Simulation summary

rev-vdW-DF2 predicts that O_S substitutional impurity in unsupported 2D penta-PdS2 (remark: a lower bound, as the guest's own compounds aren't counted; not checked against measurements) has a formation energy of the neutral defect under S-rich conditions, with μ_O referenced to O2 gas of -0.30 eV and a formation energy of the neutral defect under Pd-rich conditions, with μ_O referenced to O2 gas of -0.59 eV.
RPBE + dilute-defect thermodynamics with r2SCAN vibrations predicts that Al(Os) in Os2Al3 (I4/mmm, No. 139) (remark: not checked against measurements; uses lower magnetic states in which it wasn't relaxed) has a log10 c_eq (per lattice site) at 400 °C, stoichiometric composition of -10.5, a log10 of the equilibrium defect site fraction (per lattice site) at 400 °C, 0.2 at.% Al excess of -2.7 and a log10 of the equilibrium defect site fraction (per lattice site) at 400 °C, 0.2 at.% Os excess of -18.3.
PBEsol on HSE06 geometries gives Ni(Si) in 4H-SiC (P63mc, No. 186) (4H polytype, charge +1, spin 1/2, on the hexagonal site of Si, about Cs symmetry, nucleus: C with 3 Si at 1.90 to 1.91 Å and 1 Ni at 1.93 Å, 1.93 Å from the atom with the most spin) an A_iso(¹³C) of -0.42 MHz, an anisotropic ¹³C HFC A_aniso (A∥ = A_iso + 2A_aniso) of -1.80 MHz and a Voronoi spin population of the atom of 0.026 electrons.
r2SCAN meta-GGA predicts that an O vacancy holding one H in amorphous Ga-Zn oxide (Ga:Zn = 1:5) (total charge +1, r(H–Zn)₁ = 1.62 Å, r(H–Zn)₂ = 1.68 Å, r(H···O) = 2.57 Å to the nearest O) (remark: a learned potential made the glass; this method's wavenumbers just missed their lab check) has a frequency of the highest harmonic H mode of 1819 cm⁻¹ and a net atomic charge of H from Bader analysis of -0.41 e.
PBE0-D3(BJ)//ωB97X-D3(BJ) gives the gas-phase dissociative ionization e⁻ + PH(tBu) → P(tBu)⁺ (rearranged) + H + 2 e⁻ (remark: not checked against measurements) a reaction threshold energy from thermochemistry at 0 K of 10.22 eV.
ωB97M-V/SMD//B3LYP-D4 with no outer waters predicts that the aqueous conversion of [In(HO2)(OH)(H2O)4]⁺ (octahedral, singlet, ligand bound by 1 O, protonated at O) to [In(H2O2)(OH)2(H2O)3]⁺ (octahedral, singlet, ligand bound by 1 OH, protonated at O and coordinated O) (balanced by liquid water; ligand, in any protonation state: peroxide) (remark: not checked against measurements) has a standard Gibbs free energy change at 25 °C of 9.8 kJ/mol.
harmonic transition-state theory on optB88-vdW//rev-vdW-DF2 predicts that breakdown of SiH(CH3)3 already adsorbed on molybdenum (110) into SiH(CH3)2* and CH3* (remark: the same calculation in rev-vdW-DF2 missed its lab check on barriers; it probably has a faster way to split) has a log10(k_1/s⁻¹), forward step, T = 200 °C of 2.4, a log10(k_1/s⁻¹), forward step, T = 300 °C of 3.9, a log10(k_1/s⁻¹), forward step, T = 400 °C of 4.9, a log10 k_b (s⁻¹ per site, unit coverages) at 300 °C of -8.2 and a log10 of the reaction probability per gas-surface collision at 300 °C of -7.7.
ωB97M-V//ωB97X-D3(BJ) gives gaseous Si(O)MeF (name: fluoro(methyl)oxosilicon) an E(cation, optimized) − E(cation, neutral geometry) of -0.52 eV.
scalar-relativistic LDA gives an isolated W⁰–Bi⁰ atom pair (lowest-energy state found, zero impact parameter, as a function of c.m. collision energy) (remark: not checked against measurements) a distance of closest approach at 300 eV of 1.037 angstrom, a distance of closest approach at 1000 eV of 0.788 angstrom and a distance of closest approach at 3000 eV of 0.594 angstrom.
r2SCAN+rVV10 gives the reaction OH* + Hhfac → hfac* + H2O (Hhfac = hexafluoroacetylacetone (enol)) on amorphous HfO2 with 6.7×10¹⁴ OH/cm² (lateral cell area: 1.19 nm²) (remark: not checked against measurements; one patch of a glass that a learned potential made) an overall reaction energy, separated reactants to separated products (annealed surface) of -0.95 eV.
ωB97M-V//ωB97X-D3(BJ) predicts that the gas-phase dissociative ionization e⁻ + SiMe2(OSiMe3)2 → (CH3)3SiOSi(CH3)2OSi(CH2)(CH3)2⁺ (rearranged) + H + 2 e⁻ (parent molecule: octamethyltrisiloxane) (remark: not checked against measurements) has a reaction threshold energy from thermochemistry at 0 K of 10.06 eV.
r2SCAN+rVV10 gives Mo(C6H6)2 adsorbed on hydroxylated anatase TiO2(001), with 4.7 terminal OH per nm² (coverage 0.78 per nm², intact) (remark: the gap nearly closes, so it's sensitive to the cell and method; the real surface's reconstruction is left out) a sum of the net atomic Bader charges over the adsorbate of 0.58 e, an adsorption-induced vacuum level shift of -1.90 eV and an absolute value of the Hirshfeld magnetic moment on the adsorbate of 0.56 Bohr magnetons.
r2SCAN meta-GGA predicts that Co on Ga's site in InGaZnO4 (P2/m) (with its cations ordered, in its lowest form at each charge) (remark: the spin is unsure; not checked against measurements) has a charge-state transition level (+/0) referenced to the VBM of 0.25 eV, a pressure coefficient of ε(+1/0) − E_V of 4 meV/GPa and a pressure coefficient of the energy separation from the (+1/0) level up to the CBM of 16 meV/GPa.
r2SCAN+rVV10 gives anatase TiO2 with 4 In for Ti and 2 O vacancies in 8 formula units (lowest arrangement found, stress-free, space group C2/m, the ideal anatase cell's axes a ≤ b) (remark: this method missed its lab check; the anatase cell is partly reconstructed) a frequency of the a-polarised soft phonon of 139 cm⁻¹, an ω_soft (E ∥ b) of 245 cm⁻¹, a soft TO mode frequency for E ∥ c of 139 cm⁻¹, a relative weight of the soft mode in the phonon part of the permittivity (E ∥ a) of 0.22, a Δε_soft/ε_ion along b of 0.34 and a fraction of the c-axis ionic permittivity due to the soft mode of 0.17.
PBEsol on r2SCAN+rVV10 geometries gives a periodic (110) heterostructure of rutile-structured TiO2 and SiO2 (2 and 2 cation planes in turn, stress-free, space group Pmma, the ideal rutile cell's axes a ≤ b) (remark: not checked against measurements) an average Born effective charge of Ti along the a axis of 5.21 e, a mean Born charge of titanium in the b direction of 5.21 e, a mean Z*_cc(Ti) of 7.63 e, an average Born effective charge of Si along the a axis of 4.54 e, a mean Born charge of silicon in the b direction of 4.54 e and a mean Z*_cc(Si) of 4.19 e.
LDA on PBEsol geometries gives oxygen atoms randomly occupying nitrogen lattice sites in W2N (I41/amd, No. 141) (defect-to-lattice-site ratio 12.0:100, corresponding to 36% of the nitrogen positions) a density of states at the Fermi level of 0.56 states/(eV atom).
r2SCAN meta-GGA gives Cu(i) in sapphire (Al2O3) (charge-state-specific ground-state geometry) (remark: the supercell may bias an open shell's anisotropy; not checked against measurements) a dE_f/dε_∥ ((001) biaxial strain, tension positive, charge state +2, E_F = E_VBM) of 5 meV/%, a minimum ∂E_form/∂ε over orientations, uniaxial tension along [100] with lateral relaxation, charge state +2, Fermi level at E_v of -12 meV/% and a formation energy change per unit tensile strain under [100] uniaxial stress, highest value over orientations, q = +2, E_F at the valence band maximum of 28 meV/%.
LAK gives LaAuSb2 (P4/nmm, No. 129) (geometry optimized at the r²SCAN level) (remark: without dispersion, so weakly bound layers or chains may lie too far apart) an a-axis ρ₀λ figure of merit in the constant-mean-free-path approximation of 18.1 ×10⁻¹⁶ Ω m², a c-axis ρ₀λ figure of merit in the constant-mean-free-path approximation of 169 ×10⁻¹⁶ Ω m² and a resistivity scaling figure of merit ρλ (constant-λ approximation, from orientation-averaged σ) of 25.7 ×10⁻¹⁶ Ω m².
HSE06 (relaxed in HSE06) + transition-state theory with r2SCAN prefactors predicts that an O vacancy filled by one H in amorphous In-Ga-Zn oxide, In:Ga:Zn atomic ratio 3:2:1 (averaged over sites) (remark: a learned potential made the glass; not checked against measurements; in r2SCAN it would probably ionise first at some sites) has a log10(k/s⁻¹) for the lowest-barrier M–H → hydroxyl conversion at 100 °C, q = +1 of -2.9, a log10(k/s⁻¹) for the lowest-barrier M–H → hydroxyl conversion at 250 °C, q = +1 of 1.6 and a log10(k/s⁻¹) for the lowest-barrier M–H → hydroxyl conversion at 400 °C, q = +1 of 4.2.
r2SCAN meta-GGA gives N at the Σ11 (113)[1-10] symmetric tilt grain boundary in fcc Rh (one solute atom per 0.84 nm²) (remark: not checked against measurements) a segregation energy of the interstitial solute to the free surface, referenced to an interstitial site in bulk Rh, most favourable site on either fracture surface (negative favours segregation) of -2.27 eV.
RPBE//rev-vdW-DF2 predicts that the surface reaction CHC_ads → C2_ads + H_ads on single-crystal Ni(111) has an activation energy (E_a) relative to the adsorbed reactant state of 1.35 eV.
r2SCAN with HSE06 band edges gives Sb on Al's site in YAl3N4 (Cm) (an ordered alloy, on the 2a site with 4 N neighbours at a mean 1.96 Å, in the growth that favours it most, with chemical potentials relative to the elements of 0 eV for Sb and -2.23 eV for Al) (remark: the host itself is unstable; the chemical potentials are unsure; an unsure finite-size correction; not checked against measurements) a formation energy at the VBM for charge state -4 of 16.32 eV.
LAK on r2SCAN geometries predicts that a Zn atom (neighbours O at 1.90, 1.92 and 2.11 Å; nearest metal Zn at 2.74 Å; 1.64 Å from the defect) with the most spin in its sphere at an O vacancy (charge +1; the missing O was bonded to 1 Ga and 3 Zn; nearest metals Zn at 1.6 Å, Zn at 1.9 Å, Zn at 2.2 Å, Ga at 3.2 Å and Zn at 3.2 Å) in amorphous Ga-Zn mixed oxide with a molar Ga-to-Zn ratio of 1:2 (remark: not checked against measurements; a learned potential made the glass; the isotropic part lacks core polarization; this form is never the stable one in HSE06) has an isotropic ⁶⁷Zn hyperfine coupling constant of 236 MHz, a ⁶⁷Zn HFC tensor principal value of least magnitude of 224 MHz, a ⁶⁷Zn hyperfine principal value (intermediate in magnitude) of 229 MHz and a principal ⁶⁷Zn HFCC (largest in magnitude) of 256 MHz.
LAK + Boltzmann transport with a constant mean free path gives CaNiIn2 (Cmcm, No. 63) (r2SCAN-optimized geometry with lattice parameters a < c < b) (remark: not checked against measurements) an orbital contribution to the transverse MR ratio (3-axis avg., B·λ = 100 T·nm) of 2.2 %, an orbital contribution to the transverse MR ratio (3-axis avg., B·λ = 1000 T·nm) of 49 %, a longitudinal orbital magnetoresistance Δρ/ρ at Bℓ = 100 T nm, averaged over three axes of 0.72 % and a longitudinal orbital magnetoresistance Δρ/ρ at Bℓ = 1000 T nm, averaged over three axes of 17 %.
harmonic transition-state theory on rev-vdW-DF2 gives the reaction cyclo[CCCCHCH]* → CCHCHCC* on Sc/Si-terminated ScSi(010) (axes c < a < b) (remark: this method missed its lab check on barriers) a log10(k_1/s⁻¹), forward step, T = 200 °C of 2.5, a log10(k_1/s⁻¹), forward step, T = 300 °C of 4.4, a log10(k_1/s⁻¹), forward step, T = 400 °C of 5.7 and a log10 k_b(300 °C) in s⁻¹, backward reaction of 10.7.
HISS gives an O vacancy with added 2 H near the interface of amorphous Al2O3 on amorphous InGaZn4O7 (1.9 Å into the amorphous Al2O3 from interface 1) (remark: one site in one model; one charge is only metastable; the same calculation in HSE06 missed its lab check) a +2/0 trap level above the valence band edge of amorphous InGaZn4O7 of 3.91 eV.
HISS gives oxygen-vacancy–chlorine complex near the interface of an amorphous Al2O3 film on amorphous InGaZnO4 (distance from interface 2 into the amorphous Al2O3: 0.4 Å) (remark: one site in one model; not checked against measurements) a detachment energy of chlorine as a free atom, with the charge state staying at +1 of 3.15 eV.
DD-PBE0 on r2SCAN+rVV10 geometries predicts that rutile TiO2 with 3 Zr for Ti in 8 formula units (one quasi-random cell, stress-free, space group Cm) (remark: not checked against measurements) has a calculated band gap of 3.63 eV.
rev-vdW-DF2//r2SCAN+rVV10 predicts that MoCl5 adsorbed on a full inhibitor layer of N,N-dimethylaniline (bound by PhNMe2 → C8H10N* + ½ H2; 2.0 per nm²) on W(110) (clean surface) (lateral cell area: 1.48 nm²) (remark: not checked against measurements; the adsorbed precursor is ionized, so this holds only at about one per cell) has an E_ads of the molecule (negative = bound) of -2.22 eV.
r2SCAN meta-GGA predicts that an O atom (bonded to 3 In and 1 Zn; to 2 In and 1 Zn without the defect; 3.71 Å from the defect) at an O vacancy (charge 0; the missing O was bonded to 4 In; nearest metals In at 2.1 Å, In at 2.2 Å, In at 2.6 Å, In at 2.7 Å and Zn at 3.3 Å) in amorphous In-Zn mixed oxide with a molar In-to-Zn ratio of 5:1 (remark: such values missed their lab check; a learned potential made the glass; the structure isn't a minimum in HSE06) has an electric quadrupole coupling constant C_Q of the O-17 nucleus of 3.12 MHz and a η_Q of 0.37.
ωB97M-V//ωB97X-D3(BJ) gives dissociative electron attachment to gas-phase WF2(NH2) producing WF2⁻ and NH2 (remark: not checked against measurements; a ground state's spin is unsure) a reaction threshold energy from thermochemistry at 0 K of 2.78 eV.
RPBE//rev-vdW-DF2 gives WO2Cl adsorbed on Si-terminated tetragonal WSi2(112) (remark: the same calculation in rev-vdW-DF2 missed its lab check) an E_ads (negative if bound) of -3.55 eV and a formation energy relative to W(s), HCl(g), H2O(g) and H2(g) of -2.23 eV.